DFT results

Calculations on BaAl2Ti2O8 (No. 147) with r2SCAN yield a modulus of rigidity (G) of 28.9 GPa, an E-modulus of 77.1 GPa, a Poisson ratio of 0.33, a density of 3.24 g/cm3, a bulk modulus −V(∂P/∂V) of 76.3 GPa and a universal elastic anisotropy index of 0.32.